P [R3̄m], pressure: 6 GPa by SCAN+rVV10 -> mean electron effective mass 0.21 electron masses [lab value: P (black phosphorus, Cmce) at ambient pressure: electron mass 0.103 m_e (single crystal, cyclotron mass, field perpendicular to bc plane, 1.3-3.2 meV, cyclotron resonance)]
ZrHf₄S₉Se [P3m1] by SevenNet-l3i5+D3(BJ) (machine-learned potential) -> volume 22 Å³ per atom
NbIrSi (niobium iridium silicide) [Pnma] by r²SCAN -> elastic Debye temperature 457.1 K
C5H4F2OS2 [C2/c] by r²SCAN+D3(BJ) -> mean distance from the F site to its first shell of neighbours 1.413 Å
Mo-Ru-Co compound MoRu₃Co₂ [P6̄m2] by mBEEF (remark: doubtful) -> formation energy 0.2 eV per atom
InTlH₆ (indium thallium hydride) [Fm3̄m] by LDA -> lowest optical phonon at the zone centre (negative if imaginary) 150.1 cm⁻¹
BaYCo₄P₄ (barium yttrium cobalt phosphide) [P4/mmm], pressure: 3 GPa by r²SCAN -> volume 15 Å³ per atom
MoS₂ (molybdenum sulfide) [P6₃mc], at the lattice parameters of VS₂ by BEEF-vdW -> density of states within about 0.2 eV of the Fermi level 0.475 states/eV per atom
Co3Se2 [Cmcm] by PBEsol -> density of states within about 0.2 eV of the Fermi level 0.870 states/eV per atom, spin polarisation near the Fermi level 1.19 %, largest spin moment on one atom 0.324 μB
K₄NiO₄ (potassium nickel oxide) [C2/m], spin-unpolarized by optB88-vdW (remark: doubtful: it includes the strain energy of another functional's geometry) -> energy relative to the ferromagnetic start 322.6 meV per Ni atom
In₃Ga₂AlP₆ (indium gallium aluminum phosphide) [Pm], pressure: 1.5 GPa by r²SCAN -> hole mass (harmonic mean over directions) 0.264 m_e
Mn-Ni compound MnNi₇ [Fm3̄m], pressure: 4 GPa by r²SCAN -> volume 11 Å³ per atom
BaSF [C2/m] by PBEsol -> elastic Debye temperature 263.1 K
Sc-Au-In compound Sc₂AuIn₈ [P4/mmm] by MACE-MPA-0 (machine-learned potential) -> formation energy -0.2 eV per atom
Ca-Mg-Pt compound CaMg₂Pt [Cmcm] by PBEsol -> formation energy -0.6 eV per atom
Pb₂FeTaO₆ (lead iron tantalum oxide) [Pmm2] by HSE12s (remark: not the ground state) -> calculated band gap 2.9 eV
RhBaO₆I [P312] by PBEsol (remark: doubtful: two programs disagree under PBEsol) -> volume 16 Å³ per atom
rutile SnO₂, biaxially strained by +1.5% in the (100) plane by r²SCAN -> hole mass (harmonic mean over directions) 1.499 m_e, energy relative to the unstrained cell 4.820 meV/atom, mean in-plane stress, positive in tension 4.242 GPa
Ge₇C [P4̄3m] by PBEsol -> lowest optical phonon at the zone centre (negative if imaginary) 80.02 cm⁻¹
Sr₂IrO₄ (strontium iridium oxide) [P4/mmm], -3% biaxial strain in (100), no Poisson relaxation by HLE16 -> net magnetic moment 0.0 μB per atom [lab value: unstrained Sr2IrO4 (K2NiF4 type): saturation moment per atom 0.02 μB (in a saturating field, weak ferromagnetism of canted antiferromagnet, isothermal magnetisation)]
CuSe (copper selenide) [I4/m] by HSE06 -> calculated band gap 0.0 eV
AuCuIn2 [P3m1] by r²SCAN+rVV10 (remark: doubtful) -> mean Fermi velocity 8.630 10⁵ m/s
CuInSb (copper indium antimonide) [I4mm] by MACE-MPA-0 (machine-learned potential) -> formation energy 0.1 eV per atom
In₂Ba₃O₅Se [P4/mmm] by PBEsol -> volume 19 Å³ per atom
Ta₂Si (tantalum silicide) [I4/mmm] by vdW-DF -> volume 17 Å³ per atom
B2 MnPd [Pm-3m], -1% biaxial strain in the (111) plane by HSE06 (remark: not the ground state) -> density of states within about 0.2 eV of the Fermi level 0.411 states/eV per atom, spin polarisation near the Fermi level -32.13 %, largest spin moment on one atom 4.480 μB, energy relative to the unstrained cell 2.684 meV/atom, mean in-plane stress, positive in tension -2.619 GPa [lab value: unstrained MnPd (P4/mmm): ordered moment 4.4 μB (for Mn, neutron diffraction)]
rhombohedral CdUO₄, +4.5% biaxial strain in (0001), no Poisson relaxation by r²SCAN -> hole mass (harmonic mean over directions) 2.179 m_e, energy relative to the unstrained cell 52.60 meV/atom, mean in-plane stress, positive in tension 12.82 GPa
cubic PbCsBr₃, under uniaxial strain of -0.5% in the [110] direction by PET-MAD-S 1.6 (machine-learned potential) -> energy relative to the unstrained cell 0.049 meV/atom, uniaxial stress, positive in tension -0.078 GPa
MgAg₂Sr₂O₂Se₂ [I4/mmm] by PBEsol -> elastic constant C13 43.57 GPa, elastic constant C33 95.72 GPa, elastic constant C44 38.76 GPa, Poisson's ratio (Hill average) 0.257, longitudinal speed of sound in a polycrystal 4.596 km/s, transverse speed of sound in a polycrystal 2.629 km/s
CuK₂C₂O₆ [Fdd2], pressure: 9 GPa by HLE16 -> net magnetic moment 0.1 μB per atom
Al₃Ga₂As₄Sb [Imm2] by r²SCAN -> longitudinal speed of sound in a polycrystal 5.337 km/s, transverse speed of sound in a polycrystal 3.085 km/s, elastic Debye temperature 353.2 K
Ca₃TiAl₂O₉ (calcium titanium aluminum oxide) [P3̄m1] by r²SCAN -> density of states within about 0.4 eV of the Fermi level 0.449 states/eV per atom